First-principles data

the gas-phase silylation MoH2(EtCp)2 + SiH4 → MoH(EtCp)2(SiH3) + H2 | ωB97X-D3(BJ) | r_Mo–Si (new bond in product 1): 2.48 Å | first-product Mayer bond order for the newly created Mo–Si bond: 0.90 | q_Mo (Hirshfeld, product 1): 0.32 e | distance between the two newly bonded H atoms in the second product: 0.76 Å | Mayer bond order of the newly formed hydrogen–hydrogen bond in the second product: 1.00
a shorted capacitor of polar (Pca21) Hf0.5Zr0.5O2 (001) between W(110) electrodes, 8 cation planes thick, ordered alloy, bcc W strained to fit the film, abrupt single-domain model, polarization counted from cubic fluorite, polarized from bottom to top, with one added O atom between cation planes 4 and 5 from the bottom, one per 79 Å², neutral cell, planes counted from the interface that the polarization points away from | r2SCAN+rVV10 (remark: not checked against measurements) | defect-induced band shift in cation layer 7 with respect to the Fermi level: 0.00 eV | defect-induced band shift in cation layer 8 with respect to the Fermi level: 0.00 eV
amorphous In-Ga-Zn-O (In:Ga:Zn = 1:3:2), hydroxyl's O at interstitial H (charge +1) | LAK ΔSCF on r2SCAN geometries (remark: a learned potential made the glass; some sites include a lasting rearrangement of the glass) | dispersion (1 s.d.) of oxygen 1s core-level shifts among 35 sites: 0.44 eV
Ir [Fm-3m], In solute atom at the (111) surface, unreconstructed, with the B step (close-packed, with a triangular microfacet), on the vicinal (332) surface with terraces 12.5 Å wide, one In per 8.1 Å of step | DFT (PBEsol) (remark: the same calculation in r2SCAN+rVV10 missed its lab check) | step-edge binding energy E_b (most favourable terrace site to most favourable step site, positive for attraction to the step): 0.66 eV | shift in step-edge energy per unit length for terrace-to-step transfer of indium: -81 meV/Å | log₁₀ of the step/terrace Boltzmann population ratio per site at 25 °C (lowest-energy site of each, dilute limit): 11.2 | log₁₀ of the step/terrace Boltzmann population ratio per site at 200 °C (lowest-energy site of each, dilute limit): 7.0 | log₁₀ of the step/terrace Boltzmann population ratio per site at 400 °C (lowest-energy site of each, dilute limit): 5.0